Computed values

We ran ωB97X-D3(BJ) on the transition state of the gas-phase ligand exchange MoI4 + SiH(CH3)3 → MoHI3 + SiI(CH3)3 (triplet path) and found that its length of the forming Si–I bond is 2.87 angstrom and its Mayer bond order of the forming Si-I bond is 0.44.

We ran ωB97X-D3(BJ) on the transition state of the gas-phase ligand exchange SiH2I2 + Al(C2H5)3 → SiH2ICH2CH3 + Al(C2H5)2I (singlet path) and found that its r_Si–I (breaking bond) is 2.64 angstrom, its Mayer bond order for the Si-I bond being cleaved is 0.72, its r_Al–C (breaking bond) is 2.15 angstrom, its Mayer bond order for the Al-C bond being cleaved is 0.49, its length of the forming Si–C bond is 2.15 angstrom and its Mayer bond order of the forming Si-C bond is 0.61.